Computed values

| compound | symmetry | system | method | average volume per atom [Å³ per atom] |
|---|---|---|---|---|
| Ba2CuZn4Ge3 | P-4m2, #115 | - | r2SCAN | 21.1 |
| Ru2SiGe | P-3m1 | 3 + 3 superlattice | PBEsol | 12.9 |
| Zr2WSiGe | Pmc21, #26 | 2 + 2 superlattice | r2SCAN | 17.4 |
| LaAg2AlIn | I4mm, #107 | 1 + 1 superlattice | PBEsol | 22.3 |